{"compound": "an O vacancy with added N near the interface of amorphous SiO2 on amorphous InGaZnO4", "system": "1.3 Å into the amorphous InGaZnO4 from interface 1", "method": "r2SCAN", "remark": "one site in one model; a metastable level in HSE06; the glass itself may hold the carrier; the same calculation in HSE06 missed its lab check", "Fermi level above the amorphous InGaZnO4 VBM at which charge states +1 and 0 have equal formation energy [eV]": 0.33}